Calculated properties

At the r2SCAN+rVV10 level, a surface Ni atom (bonded to 6 Al and 4 Ni, and to O of the adsorbate; 0.1 Å below the adsorbate-free surface's top heavy atom) beside adsorbed atomic O on bare NiAl (110) substrate (coverage 1.08 per nm²) shows a distance from Ni to its nearest bonded Al neighbour of 2.41 Å, a max. Ni-Al bond distance of 2.62 Å, a minimum bond distance r_min(Ni–Ni) of 2.68 Å, a length of the longest nickel–nickel bond of 2.96 Å and a Ni–O bond length to the adsorbate of 1.96 Å.